YAlO3 (Pnma)
functional: PBE-1/2
direct–fundamental gap difference E_dir − E_g from PBE-based DFT-1/2: 0.00 eV